Computed values

Sr2EuRuO6 [P21/c] by r2SCAN -> net moment 0.00 μB/atom
orthorhombic Sr4AlRuO8 [Cmmm] by r2SCAN -> net moment 0.00 μB/atom
monoclinic TiV3O8 [Cc] by r2SCAN+U -> net moment 0.25 μB/atom
hexagonal cobalt carbodiimide [P63/mmc] by r2SCAN -> net moment 0.00 μB/atom
trigonal ZnMnTeO6 [P-31c] by r2SCAN+U -> net moment 0.00 μB/atom
CuCoF6 [P-1] by r2SCAN+U -> net moment 0.25 μB/atom
NiNb3Se6 [P6322] by r2SCAN -> net moment 0.00 μB/atom
orthorhombic NaV2O5 [Pmmn] by r2SCAN+U -> net moment 0.00 μB/atom